- Ni3Cu (space group P63/mmc): DFT-r2SCAN rigidity modulus 82 GPa, E-modulus 217 GPa
- Hg4PoTe3 (space group P3_121): r2SCAN+rVV10 density ρ 9.21 g/cc, formation energy with respect to competing phases 9 meV per atom, E_coh 1.74 eV/atom